Crystal & Symmetry & Case & Functional & Remark & Result \\
\hline
In-Zn-O in the amorphous phase (In:Zn at. ratio 2:1) & - & O atom (bonded to 4 In at 2.08 to 2.33 Å), quenched sample no. 4, free of defects & HSE06 on r²SCAN geometries & such values missed their lab check; a learned potential made the glass & quadrupole coupling C_Q of ¹⁷O 1.98 MHz \\
amorphous In-Ga oxide (In:Ga = 1:2) & - & Ga atom (neighbours O at 1.85, 1.86, 1.89 and 1.91 Å; nearest metal Ga at 3.07 Å; 6.69 Å from the defect) at an O vacancy holding one H (charge 0; as H on metal; the missing O was bonded to 1 In and 2 Ga; nearest metals Ga at 1.7 Å, Ga at 1.9 Å, Ga at 3.0 Å, Ga at 3.2 Å and In at 3.3 Å) & r²SCAN & a learned potential made the glass; it may ionize in a larger cell; this form is never the stable one in HSE06 & net s spin on the atom (in its PAW sphere) 0.008 electrons; net p spin on the atom (in its PAW sphere) 0.005 electrons; net d spin on the atom (in its PAW sphere) 0.001 electrons \\
Si$_{2}$N$_{2}$O with an amorphous structure & - & reaction Si-O + H2S → Si-SH + H-O of one molecule with one Si-O bond, a single typical 1.61 Å bond between the attacked Si (bound to 1 O, 3 N) and the leaving O (bound to 2 Si, bond angle 163°) & transition-state theory on r²SCAN+rVV10 & not checked against measurements; a learned potential made the glass; other bonds change too; may be several orders of magnitude too high; the highest of 2 saddles; a higher saddle may lie on the way; no tunnelling or back reaction & log10 of the rate per bond in s⁻¹ (in equilibrium with the gas at 1 bar, 25 °C) -56.9 \\
amorphous In-Ga-Zn oxide (In:Ga:Zn = 2:1:1) & - & Zn atom (bonded to 4 O; 2.68 Å from the defect) at interstitial H (charge -1; as H on metal; nearest metals In at 1.8 Å, In at 1.9 Å, Zn at 2.7 Å, Zn at 3.0 Å and In at 3.2 Å) & r²SCAN & not checked against measurements; a learned potential made the glass; usually not the lowest form at this charge; without the cell's charged background, about 0.2 eV higher per unit of positive charge; with the core hole its sign may differ & initial-state Zn 1s binding-energy shift (relative to its element's mean in the defect-free film) -0.31 eV; initial-state Zn 1s binding-energy shift (relative to the same atom without the defect) -0.06 eV \\
Si$_{22}$C$_{22}$O$_{33}$H$_{66}$ supercell representing low-k OSG (SiCOH) with one terminal methyl per Si & - & reaction Si-CH3 + HBr → Si-Br + CH4 of one molecule with one Si-CH3 bond, transition state for one representative 1.84 Å Si–C bond, attacked Si coordinated by 3 O and 1 C, leaving C by 3 H and 1 Si at 109°, 112° and 112° to that bond & r²SCAN+rVV10 & the glass is a bond-switching model & Bader charge of the attacked Si 3.15 e; Bader charge of the leaving C -0.30 e; Bader charge of the molecule's Br -0.68 e; Bader charge of the transferred H -0.07 e \\
Ga-Zn-O in the amorphous phase (Ga:Zn at. ratio 2:1) & - & Ga atom (with a share of the trapped electrons; neighbours O at 1.84, 1.92 and 1.99 Å; nearest metal Ga at 2.52 Å; 3.95 Å from the defect) at interstitial H (charge -1; as a hydroxyl; nearest metals Ga at 2.4 Å, Ga at 2.5 Å, Ga at 2.6 Å, Ga at 2.8 Å and Zn at 3.0 Å) & r²SCAN ΔSCF & not checked against measurements; a learned potential made the glass; metals trap two of the electrons; includes a lasting rearrangement of the glass; without the cell's charged background, about 0.2 eV higher per unit of positive charge & core-level Ga 2p binding-energy shift (relative to its element's mean in the defect-free film) -0.27 eV \\
Al1 N1 & - & vacancy-gallium pair (V$_{\mathrm{N}}$–Ga$_{\mathrm{Al}}$), spin-polarized, total moment 0 μB at charge state -1 and 1 μB at charge state -2, not the lowest-energy structure but a metastable one at charge state -1 & HISS & a lower electronic state was found; the carrier changes its orbital on the way; from an extrapolated curve; such barriers missed their lab check, and real ones can be far lower & classical capture barrier from the configuration-coordinate curves (electron capture at charge -1) 0.01 eV \\
Si(100)-(2×1), with one Cl on each dimer atom & - & etch step (*Si)2(*SiCl)CCl → the surface without it + CCl2(g) (CCl2 leaving, with its neighbour's Cl; C in place of the reacting Si atom), 1.18 nm² cell & HSE06-D3(BJ)//r²SCAN+rVV10 & r2SCAN+rVV10 missed its lab check on desorption; for the first to leave a perfect terrace; other bonds change too & reaction energy (to the separated products) 7.45 eV \\
bare (10$\bar{1}$0) surface of wurtzite ZnO & - & recoil ejection of Zn from the surface, one trajectory with 14.72 eV imparted along the outward normal to Zn lying 0.84 Å below the uppermost atom and held to the surface by 4 Zn-O bonds, 1.34 nm² surface cell at 0 K & r²SCAN molecular dynamics & - & force pulling the Zn back (at 8.18 fs) 1.72 eV/Å; force pulling the Zn back (at 16.66 fs) 1.85 eV/Å; force pulling the Zn back (at 23.97 fs) 3.09 eV/Å; force pulling the Zn back (at 33.31 fs) 4.15 eV/Å; force pulling the Zn back (at 41.88 fs) 4.51 eV/Å; force pulling the Zn back (at 53.62 fs) 2.49 eV/Å \\
surface step Si$_{3}$H$_{8}$(ads) → SiH$_{3}$SiH$_{2}$(ads) + SiH$_{3}$(ads) on Co/Si-terminated CoSi(100) with a preadsorbed Cl coverage of 8.5 nm⁻² & - & cell cross-section 1.17 nm^2 & harmonic transition-state theory on rev-vdW-DF2 & this method missed its lab check on clean surfaces' barriers; the surface itself rearranges; the layer rearranges into a higher form than its reference, and a lower one may exist; no saddle, and the path may rise further & log10 of the backward rate constant in s⁻¹ (300 °C, per site at unit coverages) 1.9 \\
HfO$_{2}$ in the polar orthorhombic Pca2_1 structure with Sr replacing 3.12% of the cations and O vacancies on 1.56% (compensating) and 1.56% (uncompensated) of the O sites & - & zero external stress, one Hf$_{31}$SrO$_{62}$ SQS supercell, one domain, index 1 for the long axis and 3 for the polar axis, pointing along P relative to fluorite & r²SCAN & not checked against measurements & elastic constant C44 91 GPa; elastic constant C55 83 GPa; elastic constant C66 120 GPa \\
C_O-H complex near the a-HfO$_{2}$/a-InGaZnO$_{4}$ interface & - & distance from interface 1 into the amorphous InGaZnO$_{4}$: 6.7 Å & r²SCAN & one site in one model; a metastable level in HSE06; the glass itself may hold the carrier; the passivant doesn't stay bonded at the defect; includes a wider rearrangement of the stack; the same calculation in HSE06 missed its lab check & transition level above valence band of amorphous InGaZnO4 (+1/0) 1.24 eV \\
4H-SiC & P63mc & Ni on Si's site, 4H polytype, hexagonal (h) Si site, charge -2, 2 unpaired electrons, no free-carrier scattering, 1e20 defects/cm³ & PBEsol (partly with r²SCAN force constants) + T-matrix and Boltzmann transport & the same calculation in r2SCAN missed its lab check on dopants that give free carriers; the defect's scattering is probably a little low; leaves out scattering by the defect's spin or reorientation; from a small supercell, whose images affect the defect strongly; the force constants are rough; sensitive to a small gap between the defect's levels & mean phonon-defect scattering rate (2 THz) 1000 ns⁻¹; mean phonon-defect scattering rate (3 THz) 120 ns⁻¹; mean phonon-defect scattering rate (4 THz) 130 ns⁻¹; mean phonon-defect scattering rate (6 THz) 230 ns⁻¹; mean phonon-defect scattering rate (8 THz) 150 ns⁻¹; mean phonon-defect scattering rate (12 THz) 110 ns⁻¹ \\
B-for-Zn substitution at the (21$\bar{3}$0) 180° domain wall of wurtzite-structure ZnO & - & kinked IDB*, kink spacing 2½ cells, migrating by kink motion, charge state +1, one defect per 89 Å² of wall & r²SCAN+rVV10 & not checked against measurements; uncorrected for its images' field, which can attract the wall & barrier for the wall to step through the defect (easier direction) 0.440 eV; barrier for the wall to step through the defect (harder direction) 0.450 eV; highest overall climb for the wall to pass the defect (easier direction) 0.685 eV; highest overall climb for the wall to pass the defect (harder direction) 0.685 eV \\
otherwise H-saturated diamond(001)-2×1 slab & - & reaction H(g) + F* → HF(g) (abstraction by a radical) at a surface C atom, H adsorbed on a neighbouring C atom, 1.01 nm² slab cell & transition-state theory on RPBE//r²SCAN+rVV10 & r2SCAN+rVV10 missed its lab check on barriers & log10 of the rate of crossing the barrier in s⁻¹ (from the gas at 1 Torr, per free site, 700 °C) 1.4; log10 of the rate of crossing the barrier in s⁻¹ (from the gas at 1 Torr, per free site, 900 °C) 2.2; log10 of the rate of crossing the barrier in s⁻¹ (from the gas at 1 Torr, per free site, 1100 °C) 2.7 \\
W(CO)$_{6}$ adsorbate on the (110) face of fluorinated rutile TiO$_{2}$, 5.2 terminal F/nm² and 5.2 bridging F/nm² & - & molecular adsorbate, areal density 0.87 nm⁻² & r²SCAN+rVV10 & the gap nearly closes, so it's sensitive to the cell and method; the surface is metastable, as it has a lower form & net Bader charge on the adsorbate 0.10 e; vacuum level shift on adsorption -0.32 eV \\
HfN & Fm-3m & Ar trapped at a vacancy of Hf & PBEsol on rescaled r²SCAN geometries & not checked against measurements; the small cell strains the interstitial, raising its energy & log10 of the vacancies per host atom needed to trap half of the Ar (100 °C) -108.5; log10 of the vacancies per host atom needed to trap half of the Ar (400 °C) -60.0; log10 of the vacancies per host atom needed to trap half of the Ar (800 °C) -37.5 \\
HCHO* on Ru(0001) at an EtCp precoverage of 1.9 nm⁻² & - & cell cross-section 1.59 nm^2 & RPBE//rev-vdW-DF2 & the same calculation in rev-vdW-DF2 missed its lab check on clean surfaces & adsorption energy (negative if bound) -0.25 eV \\
fluorinated monoclinic HfO2(-111), with 18.3 F per nm² & - & one impact of a neutral 5 eV Cl atom, incident along the normal, aimed at a point 0.1 Å from the highest Hf atom, on a line that passes 0.54 Å from F 1.8 Å above the top and 0.10 Å from Hf at the top, slab at 0 K, depths below the host's highest atom, negative above it & r²SCAN molecular dynamics & the total energy wasn't well conserved; one trajectory, not a mean & kinetic energy of the slab (at 104.8 fs) 1.26 eV; kinetic energy of the slab (at 140.8 fs) 1.69 eV; kinetic energy of the slab (at 249.6 fs) 1.92 eV; kinetic energy of the slab (at 363.6 fs) 1.72 eV; kinetic energy of the slab (at 441.6 fs) 1.76 eV; kinetic energy of the slab (at 567.6 fs) 1.39 eV \\
Cl-adsorbed Pd(100) (θ = 13.2 Cl/nm², initially adsorbate-free surface) & - & reaction Cl(g) → Cl(surface), 1.21 nm^2 surface supercell & rev-vdW-DF2//r²SCAN+rVV10 & r2SCAN+rVV10 missed its lab check; a rebuilt layer, which a real surface needn't reach; its electronic state is in doubt; r2SCAN+rVV10's magnetism here may be an artefact & mean reaction energy (from zero up to this coverage) -2.66 eV \\
surface reaction HCOOH* → CHOH* + O* over Ir(211) in the presence of 1.6 adsorbed acac groups per nm² & - & 1.82 nm² cell, acac: acetylacetonate & rev-vdW-DF2 & this method missed its lab check on clean surfaces' barriers; the layer has a lower arrangement that the search missed; counts from the reactant's rearranged layer; the top may be too high, as its layer is in a higher form than the reactant's; the search may have missed a lower arrangement of the layer & reverse activation barrier from the separately adsorbed products 1.37 eV \\
gaseous TaCl4Br & - & name: bromotetrachlorotantalum & G0W0@ωB97X-D3(BJ)//ωB97X-D3(BJ) & not checked against measurements & binding energy of occupied level 13 (counted from the highest, with levels of like energy grouped) 25.3 eV; binding energy of occupied level 14 (counted from the highest, with levels of like energy grouped) 25.8 eV \\
a regular Si-Si bond with added Cl near the interface of SiO2 on Si(001) (model 3) & - & 1.6 Å into the Si from interface 1 & HISS & one site in one model; the passivant doesn't stay bonded at the defect; the defect moves or rebonds away from this site; not checked against measurements & binding energy (positive if bound) relative to a free Cl atom (charge +1 before and after) 2.72 eV; binding energy (positive if bound) relative to a free Cl atom (Fermi level at the VBM of Si) 1.85 eV \\
Zn adatom on bare GaAs(110) & - & - & transition-state theory on PBEsol with r²SCAN+rVV10's prefactor & the same calculation in r2SCAN+rVV10 missed its lab check on barriers & rate per path of hopping in the easiest direction (25 °C) 2700 s⁻¹; rate per path of hopping in the easiest direction (100 °C) 180000 s⁻¹; rate per path of hopping in the easiest direction (250 °C) 2.3e+07 s⁻¹; rate per path of hopping in the easiest direction (400 °C) 3.3e+08 s⁻¹ \\